Mg-Ga-Al compound Mg6GaAl (Amm2, orthorhombic) by PET-OMAD-S (machine-learned potential) -> cell volume per atom 20 Å³/atom
AlAs2Ga3P2 (R3m, rhombohedral), (11-20) biaxial strain, ε_∥ = +3%, ε_⊥ = 0 by r²SCAN+D3(BJ)-ATM -> strain-induced change in total energy 22.85 meV per atom, ⟨σ_∥⟩ (tension positive) 5.367 GPa
Hf2CO (I41/amd) by SevenNet-l3i5 (machine-learned potential) -> cell volume per atom 12 Å³/atom
Ga2Se2Te (R-3m, rhombohedral), (0001) biaxial strain, ε_∥ = +1%, ε_⊥ = 0 by r²SCAN+rVV10 -> mean nearest-neighbour distance 2.602 Å, shortest Te–neighbor distance in the first coordination shell 2.978 Å, largest Te–ligand distance in the first coordination shell 2.978 Å